Simulation summary

Pb3Zn2SeTe4 (C2/m) | mBJ | me*: 0.28 m₀
SnGe3Se3Te (Pm, No. 6) | LDA (remark: doubtful) | me*: 0.23 m₀
antifluorite Li2Te, P = 2 GPa | TASK | me*: 0.34 m₀
WMo3S3Te5 (Pm, No. 6) | GLLB-SC (remark: doubtful) | me*: 0.72 m₀
Mg2ZnO3 (magnesium zinc oxide) (P-6m2, No. 187), (0001) biaxial strain, ε = +0.5% | LDA | me*: 0.29 m₀
KScHf2O6 (Amm2) | PBE+U (remark: doubtful) | me*: 2.12 m₀
YAlGaN3 (yttrium aluminum gallium nitride) (P3m1, No. 156) | GGA-PBE | me*: 0.38 m₀
NbVO5 (Cm), +3% biaxial strain in the (001) plane, other dimensions held | rev-vdW-DF2 (remark: doubtful) | me*: 3.29 m₀
In3AlN4 (indium aluminum nitride) (Pm, No. 6) | GGA-PBEsol | me*: 0.07 m₀
ScInN2 (scandium indium nitride) (P3m1, No. 156) | WC | me*: 0.20 m₀
MgZnW2O8 (magnesium zinc tungsten oxide) (P2, No. 3) | r²SCAN | me*: 1.77 m₀
Mg2GeTiO6 (Cc, No. 9), lattice parameters set to Mg2GeSiO6 values | r²SCAN (remark: doubtful) | me*: 5.45 m₀
cubic perovskite SnHfO3 | PBE+U | me*: 0.25 m₀
LaSb3O8 (Cm, No. 8), lattice parameters set to LaBi3O8 values | GGA-PBEsol | me*: 1.44 m₀
MgGeO3 (R32), +0.8% biaxial strain in the (11-20) plane | GGA-PBE | me*: 0.29 m₀
GeSi2O6 (C222, No. 21), under uniaxial strain of -1% in the [100] direction | r²SCAN | me*: 0.53 m₀